Computed values

fluorinated wurtzite ZnO(10-10) slab, 11.9 F per nm², Cl atom (in AlCl2; bonded to Al; Cl-Al 2.16 Å) of reacted AlCl3 (split into AlCl2 (on F and O) and Cl (on Zn)), surface coverage 0.75 nm⁻²
functional: HSE06 ΔSCF on r²SCAN+rVV10 geometries
remark: its lab check passed, but had no case like this; the surface is metastable, as it has a lower form; other products may be lower
Cl 2p3/2 binding energy (referenced to the vacuum level of the adsorbate-free surface, calibrated to one measured line): 205.65 eV

single oxygen vacancy flanked by 2 N that substitute for 2 O, near the interface of amorphous SiO2 on amorphous InGaZnO4, depth in a-InGaZnO4 = 0.7 Å, relative to interface 2
functional: DFT (r2SCAN)
remark: one site in one model; a lower structure may be missing; its depth differs with its charge; not checked against measurements
E_pass (N2 and O2 molecular references, < 0 if exothermic) at E_F = E_midgap of amorphous InGaZnO4: 9.04 eV

polar Pca2₁ phase of ZrO2 doped with C on 1.56% of anion sites and compensated by vacancies on 1.56% of O sites, no applied stress, Zr32CO62 supercell, polarization reversed uniformly by way of the tetragonal phase
functional: HSE06 on r²SCAN+rVV10 geometries
remark: not checked against measurements
energy barrier for polarization reversal: 18.0 meV per formula unit

borosilicate glass B-O scission by HF2⁻ (aqueous, cluster model B(OH)2-OSi(OH)3), microsolvated with 1 extra H2O, 1 mol·L⁻¹ etchant, associative (via adduct)
functional: DLPNO-CCSD(T)/CBS//B3LYP-D4 plus ωB97M-V/SMD solvation
remark: this method missed its lab check; with so few waters the barrier may be far off
Gibbs free energy of activation ΔG‡ at 25 °C for the greatest climb from the reactants or any previously reached minimum: 50.3 kJ/mol
log10 of the Eyring rate constant per bond (s⁻¹) at 25 °C and 1 M etchant: 4.0

Si:MgZnO2 (Pmc2₁) at [Si] = 6.6×10²⁰ cm⁻³, i.e. 3.12% of the Mg sites, ordered alloy, neutral dopants in a periodic supercell, undoped r2SCAN lattice parameters, without SOC
functional: TASK on r²SCAN geometries
remark: not checked against measurements
height of the Fermi level above the conduction band bottom in the undoped crystal with the same free-electron density and a uniform neutralising background: 1.033 eV

monoclinic ZrO2, Zn_{Zr}, total magnetic moment 1 μB for q = -1 and 0 μB for q = -2
functional: DD-r²SCAN
remark: one charge is never the lowest (negative U); the host also self-traps holes; such values missed their lab check
photon energy of vertical emission on hole capture at charge -2, if radiative: 0.33 eV
vertical absorption energy for exciting a valence band electron to the defect at charge -1: 2.96 eV

Mo(CO)6(ads) → Mo(CO)5(ads) + CO(ads) on O-covered Mo(321), initial O coverage 10.8 atoms nm⁻², A = 1.67 nm²
functional: optB88-vdW//rev-vdW-DF2
remark: the same calculation in rev-vdW-DF2 missed its lab check on clean surfaces' barriers; the layer rearranges into a higher form than its reference, and a lower one may exist; the clean surface was searched harder than the layer; it binds differently on the clean surface
transition-state destabilisation relative to the clean surface, both energies referenced to the gas (positive = less stable): 4.91 eV

the aqueous oxidation of the Si-Si bond of Si(SiH3)3-SiH3 (a cluster model of silicon) by H2O2 with HCl, 3 further explicit waters, etchant at 1 mol/L, its parts already together, one-step oxidation
functional: r²SCAN-D4/SMD//B3LYP-D4
remark: this method missed its lab check; another saddle is lower in this method
Gibbs free energy of activation ΔG‡ at 25 °C for the greatest climb from the reactants or any previously reached minimum: 96.2 kJ/mol
common logarithm of the transition-state theory (TST) rate per bond per second with 1 molar pre-associated etchant at 25 °C: -4.1

monolayer TiOBr2 (NbOI2 type), in a form with the cell's two metals shifted opposite ways, on the polar form's lattice
functional: r²SCAN+rVV10
remark: not checked against measurements
E_tot − E_tot(polar): 1.91 meV per 8-atom cell

the gas-phase protolysis MoCp2Cl2 + HCl → MoCpCl3 + CpH
functional: transition-state theory with Eckart tunneling on ωB97M-V//ωB97X-D3(BJ)
remark: this method missed its lab check on rates; part of the path wasn't followed, so the barrier may be higher; needs a change of spin, so may be far slower; another path, which needs no crossing of spins, may set the rate
triplet-channel log_10(reaction probability per collision) at 100 °C and p → ∞: -21.6
triplet-channel log_10(reaction probability per collision) at 200 °C and p → ∞: -17.8
triplet-channel log_10(reaction probability per collision) at 300 °C and p → ∞: -15.3
triplet-channel log_10(reaction probability per collision) at 400 °C and p → ∞: -13.5

2H-AlN, nearest-neighbor Ca_{Al}–Ga_{Al} pair, charge +1, spin 1, about C1 symmetry, nucleus: Al with 4 N at 1.86 to 1.91 Å, 5.27 Å from the atom with the most spin
functional: hybrid DFT (HSE06)
remark: the isotropic part lacks core polarization
isotropic component of the aluminum-27 hyperfine interaction: -12.7 MHz
²⁷Al dipolar hyperfine coupling b (A_∥ = a_iso + 2b): 0.49 MHz

bare Co(0001), surface Co atom (bonded to 9 Co, and to O of the adsorbate; 0.3 Å above the adsorbate-free surface's top heavy atom) beside intact adsorbed N2O, coverage 1.19 per nm²
functional: RPBE ΔSCF on r²SCAN+rVV10 geometries
remark: at best metastable, as a reacted form is lower; about the mean of a spin-split line
ΔE_B(Co 2p3/2) relative to the substrate line: -0.06 eV

β-phase Si3N4(0001) with mixed surface termination, 6.0 NH2 plus 6.0 NH per nm², etch step (*N)SiF3 + HCl(g) + H2O(g) → *NH + H2O(g) + SiClF3(g) (HCl breaking the last Si-N back bond, with H2O as the proton's relay; once the site has reacted with 2 HF; the site also has a dative bond), cell area 1.50 nm²
functional: RPBE//r²SCAN+rVV10
remark: not checked against measurements; other bonds change too; the by-product is still bonded; the reference surface relaxed to a lower form
energy of reaction from the isolated reactants to the adsorbed products, without desorption: -0.54 eV
total desorption energy of both gaseous products: -0.04 eV

alpha-Al2O3 (R-3c), nearest-neighbor Ge_{Al}–Zr_{Al} pair, charge +1, spin 1/2, about C3 symmetry, nucleus: O with 2 Al at 1.82 to 1.83 Å and 1 Zr at 2.08 Å, 2.34 Å from the atom with the most spin, mean of 3 alike
functional: hybrid DFT (HSE06)
remark: this charge is never the stable one; the sign means little, as η is near 1
¹⁷O nuclear quadrupole coupling e²Qq/h: -2.55 MHz
asymmetry parameter η: 0.91

amorphous In-Ga-Zn oxide (In:Ga:Zn = 3:2:1), metal with the most spin at an O vacancy holding one H (charge 0; with one electron trapped on metals)
functional: HSE06 on r²SCAN geometries
remark: not checked against measurements; a learned potential made the glass; this method's Ga and In couplings were 30 to 70% too small in two measured radicals; the isotropic part lacks core polarization; such forms are almost never the stable ones; some sites may ionize in a larger cell; some sites have a separate and much higher structure than the next lower charge's
average isotropic hyperfine coupling of gallium-69 over 6 sites where that is Ga: 2009 MHz
lowest isotropic ⁶⁹Ga hyperfine coupling constant among 6 sites where that is Ga: 1209 MHz
highest isotropic ⁶⁹Ga hyperfine coupling constant among 6 sites where that is Ga: 3152 MHz
scatter (1σ) of the isotropic ⁶⁹Ga hyperfine coupling over 6 sites where that is Ga: 754 MHz

amorphous In-Zn mixed oxide with a molar In-to-Zn ratio of 1:3, Zn atom (with a share of the trapped electrons; neighbours O at 1.91, 2.03 and 2.17 Å; nearest metal Zn at 2.55 Å; 1.9 Å from the defect) at an O vacancy holding one H (charge -1; as H on metal; the missing O was bonded to 1 In and 3 Zn; nearest metals Zn at 1.9 Å, Zn at 2.1 Å, Zn at 2.1 Å, In at 2.2 Å and Zn at 3.1 Å)
functional: DFT (r2SCAN)
remark: not checked against measurements; a learned potential made the glass; it may ionize in a larger cell; metals trap two of the electrons, and in HSE06 such forms are almost never as stable as charge +1; without the cell's charged background, about 0.2 eV higher per unit of positive charge; with the core hole its sign may differ
initial-state zinc 1s core-electron binding energy minus its mean value in the film without defects: 0.82 eV
initial-state Zn 1s core-level binding energy shift relative to the same atom in the defect-free structure: 0.69 eV